DFT results

[r2SCAN+rVV10 on r2SCAN geometries] rearranged form of amorphous Si3N4 with NH2 and NH, one impact of a neutral 50 eV Ar atom, incident along the normal, on a line that passes 1.32 Å from N 3.1 Å below the top and 1.86 Å from N 2.8 Å below the top, slab at 0 K, at the moment of the greatest force on the projectile (remark: not checked against measurements; one trajectory, not a mean; a learned potential made the glass): PE vs. resting slab + distant projectile = 25.58 eV